First-principles data

crystal	symmetry	case	theory	charge-state transition level (2+/4+) referenced to the VBM [eV]	charge-state transition level (2+/4+) under the CBM [eV]	charge-state transition level (+/2+) referenced to the VBM [eV]	charge-state transition level (+/2+) under the CBM [eV]	charge-state transition level (2-/-) referenced to the VBM [eV]	charge-state transition level (2-/-) under the CBM [eV]
Ba4Ga2O7	P21/c, No. 14	C-on-O substitution, 2a site at (0, 0, 0)	r2SCAN with HSE06 band edges	2.06	2.98	2.58	2.46	3.80	1.25